{"compound": "wurtzite zinc oxide", "system": "(N(O) + S(O)) complex, charge 0, spin 1/2, about Cs symmetry, nucleus: Zn with 2 O at 1.95 Å, 1 N at 1.98 Å and 1 S at 2.26 Å, 1.98 Å from the atom with the most spin", "method": "HSE06", "zinc-67 nuclear quadrupole coupling constant (NQCC) [MHz]": 17.6, "asymmetry parameter η": 0.71, "Voronoi spin population of the atom [electrons]": 0.036, "Ns↑ − Ns↓ in the atom's PAW sphere [electrons]": -0.004, "site-projected net spin of p character (PAW sphere) [electrons]": 0.017, "d-orbital spin population in the atom's PAW sphere [electrons]": 0.029}